Crystal & Symmetry & Case & Functional & Remark & Result \\
\hline
CuCoY₄S₂ & Amm2 & (001)-plane biaxial strain: +3% & r2SCAN meta-GGA & - & mean atomic volume 21.9 Å³ per atom \\
Ge₃H₁₀Cl₂N₂O₄ & P1̄ & - & rVV10 & - & Voigt–Reuss–Hill shear modulus 4.53 GPa; Young's modulus (Voigt–Reuss–Hill average) 12.42 GPa; isotropic Poisson ratio (VRH) 0.371 \\
GdRbSeS & P2/m & with the lattice vectors of CsGdSeS & SevenNet-l3i5+D3(BJ) (machine-learned potential) & - & Voigt–Reuss–Hill shear modulus 18.88 GPa; Young's modulus (Voigt–Reuss–Hill average) 46.03 GPa; isotropic Poisson ratio (VRH) 0.219; polycrystalline longitudinal elastic wave velocity vl 3.315 km s⁻¹; transverse wave speed cT in a polycrystalline solid 1.989 km s⁻¹; Debye temperature from elastic constants 209.1 K \\
Al₃InP₄ & Amm2 & (100)-plane biaxial strain: +2% & DFT (PBEsol) & without LO-TO splitting & highest phonon wavenumber at q = 0 (without LO–TO splitting) 410 cm-1 \\